DFT results

m-HfO2, Al_Hf-Nb_Hf complex, charge -1, spin 1/2, about C1 symmetry, nucleus: O with 1 Nb at 2.03 Å and 2 Hf at 2.08 to 2.10 Å, 2.03 Å from the atom with the most spin | r2SCAN on HSE06 geometries | ¹⁷O C_Q: 2.50 MHz | Voronoi spin population of the atom: 0.035 electrons
amorphous In-Ga-Zn oxide (In:Ga:Zn = 1:3:2), Zn atom (bonded to 4 O at 1.99 to 2.14 Å), defect-free, quenched sample 8 | LAK on r2SCAN geometries (remark: such values missed their lab check; a learned potential made the glass) | C_Q (e²qQ/h) of ⁶⁷Zn: 14.8 MHz